We ran GGA-PBEsol on the point defect Ir_Rh in cubic Laves phase Rh₂Yb (1 in 16) (remark: doubtful) and found that its near-Fermi-level density of states (DOS, window half-width ≈ 0.4 eV) is 4.482 states/eV per atom and its total magnetic moment per cell is 2.673 μ_B.
When the (110) facet of B2 PdCa (9.8 Å film) is calculated with r²SCAN, the mean NN distance is 2.917 Å, the film thickness measured between the outermost atomic centers is 7.687 Å and the separation of the closest pair of atoms is 2.875 Å.